DFT results

Within DFT (LDA), LiO (P-6m2, No. 187) (remark: doubtful: it includes the strain energy of another functional's geometry) is found to have a ΔE relative to C2/m of 5.38 meV/atom.